Calculated properties

HSE06 (relaxed in HSE06) run on oxygen vacancy in amorphous InGaZnO4 (cooling rate 270 K/ps), 168-atom supercell, sample 5, EF at the CBM, referenced to ½O2 (remark: a learned potential made the glass; not checked against measurements; corrected for the glass's own relaxation; a lower path may be missing) finished: combined formation (lowest) and long-range migration energy, E_f + Eb, in the +2 charge state = 3.54 eV